Calculated properties

| compound | functional | remark | forward barrier Ea,fwd, referenced to the adsorbed reactant [eV] | ETS − E(gas-phase reactant) [eV] |
|---|---|---|---|---|
| surface reaction HF(ads) → F(ads) + H(ads) on Al-terminated θ-CuAl2(001) | optB88-vdW//rev-vdW-DF2 | the same calculation in rev-vdW-DF2 missed its lab check; the saddle is mainly another motion than the bond's breaking | 0.02 | -0.18 |